First-principles data

| Formula | Space group | Method | Calculated band-gap energy [eV] |
|---|---|---|---|
| CaCd | Fd-3m | WC | 0.00 |